r2SCAN+rVV10 gives KCdCl₃ (space group #62) a mass density of 3.42 g/cm3, a formation energy with respect to competing phases of -29 meV atom⁻¹ and a cohesive energy per atom of 3.06 eV/atom. Experiment gives it a density of 3.33 g/cm³ (E24).

r²SCAN gives LuMg2 (space group I4/mmm) a mass density of 5.03 g/cm3, a formation energy with respect to competing phases of 25 meV atom⁻¹, a cohesive energy per atom of 2.61 eV/atom and a DOS at the Fermi level of 0.61 per eV per atom.

r²SCAN gives L12 TiAl3 (space group Pm-3m) a mass density of 3.45 g/cm3, a cohesive energy per atom of 4.27 eV/atom and a DOS at the Fermi level of 0.553 per eV per atom. Experiment gives TiAl3 (I4/mmm) a density of 3.4 g/cm³.

r²SCAN predicts that LuScN₂ (space group #166) has a mass density of 8.35 g/cm3, a formation energy with respect to competing phases of 22 meV atom⁻¹ and a cohesive energy per atom of 6.59 eV/atom.

GGA-PBE gives Ba₂Si (space group #62) a mass density of 4.35 g/cm3, a formation energy with respect to competing phases of -20 meV atom⁻¹, a cohesive energy per atom of 3.11 eV/atom and a DOS at the Fermi level of 0.02 per eV per atom.

r²SCAN predicts that Zr₃Cu₄Si₄ (space group #71) has a mass density of 6.51 g/cm3, a formation energy with respect to competing phases of -6 meV atom⁻¹, a cohesive energy per atom of 5.29 eV/atom and a DOS at the Fermi level of 0.44 per eV per atom.

r²SCAN predicts that Co₅Ir₃P₄ (space group #111) has a mass density of 11.06 g/cm3, a formation energy with respect to competing phases of 48 meV atom⁻¹, a cohesive energy per atom of 5.30 eV/atom and a DOS at the Fermi level of 0.37 per eV per atom.

r2SCAN+rVV10 predicts that CsPdSi (space group P4/nmm) has a mass density of 5.33 g/cm3, a formation energy with respect to competing phases of 72 meV atom⁻¹, a cohesive energy per atom of 3.69 eV/atom and a DOS at the Fermi level of 0.36 per eV per atom.

r2SCAN+U predicts that spinel NiMn₃O₈ (space group #212) has a mass density of 4.55 g/cm3 and a formation energy with respect to competing phases of 120 meV atom⁻¹.

r²SCAN predicts that NaLi₂As (space group #194) has a mass density of 2.77 g/cm3, a formation energy with respect to competing phases of 96 meV atom⁻¹ and a cohesive energy per atom of 2.41 eV/atom.

r²SCAN predicts that HfTaAl₄ (space group #186) has a mass density of 7.96 g/cm3, a formation energy with respect to competing phases of 44 meV atom⁻¹, a cohesive energy per atom of 5.17 eV/atom and a DOS at the Fermi level of 0.47 per eV per atom.

r²SCAN gives Ag₃Mo₂O₈ (space group #2) a mass density of 6.17 g/cm3 and a cohesive energy per atom of 4.64 eV/atom.